DFT-r2SCAN run on NbVSb4 (space group Cm) finished: formation energy per atom = -0.20 eV atom⁻¹
r2SCAN+rVV10 run on GeSb2Se7 (space group P-1) finished: formation energy per atom = -0.15 eV atom⁻¹
DFT-r2SCAN run on SrCoSb2S5 (space group P21/m) finished: formation energy per atom = -0.77 eV atom⁻¹
DFT-r2SCAN run on Nb4Mn5Ge3 (space group C2/m) finished: formation energy per atom = -0.27 eV atom⁻¹
r2SCAN+U run on RhVOF4 (space group P-1) finished: formation energy per atom = -2.38 eV atom⁻¹
r2SCAN+rVV10 run on AlZrMoS5 (space group R3m) finished: formation energy per atom = -1.34 eV atom⁻¹
r2SCAN+rVV10 run on Ge2SiP4 (space group P-3m1) finished: formation energy per atom = 0.05 eV atom⁻¹
DFT-r2SCAN run on LaPtNbO6 (space group Pc) finished: formation energy per atom = -2.44 eV atom⁻¹
r2SCAN+U run on YTi2O5 (space group Pmn21) finished: formation energy per atom = -3.44 eV atom⁻¹
r2SCAN+rVV10 run on Ga3S7 (space group Pc) finished: formation energy per atom = -0.59 eV atom⁻¹
DFT-r2SCAN run on BiGa2OF7 (space group Imm2) finished: formation energy per atom = -2.61 eV atom⁻¹
DFT-r2SCAN run on Li2NiSn (space group F-43m) finished: formation energy per atom = -0.32 eV atom⁻¹
DFT-r2SCAN run on ScMn3Si (space group Fm-3m) finished: formation energy per atom = -0.32 eV atom⁻¹
r2SCAN+rVV10 run on ScNiZn3Bi4 (space group P3) finished: formation energy per atom = -0.20 eV atom⁻¹
DFT-r2SCAN run on FeGe2 (space group Pmmm) finished: formation energy per atom = 0.14 eV atom⁻¹
DFT-r2SCAN run on Ta3AgSi (space group Cm) finished: formation energy per atom = -0.28 eV atom⁻¹